Computed values

Task: estimate the HSE06 (partly with r2SCAN force constants) + T-matrix and Boltzmann transport result for iodine at the carbon position in 3C-SiC (charge +1, no free-carrier scattering, 1e20 defects/cm³) (remark: the same calculation in r2SCAN missed its lab check on dopants that give free carriers; the defect's scattering is probably a little low; may not be converged in the phonon mesh; from a small supercell, whose images affect the defect strongly).
Answer: κ_lat at 300 K with boundary scattering (L = 20 nm) 29.7 W m-1 K-1, κ_lat at 300 K with boundary scattering (L = 100 nm) 63.5 W m-1 K-1 and κ_lat at 300 K with boundary scattering (L = 1000 nm) 97.4 W m-1 K-1